r2SCAN+rVV10 predicts that cubic SrCaHfZrO₆ (space group F4̄3m) (at 3 GPa) (remark: doubtful) has a direction-averaged hole mass m_h (harmonic mean) of 1.246 m0.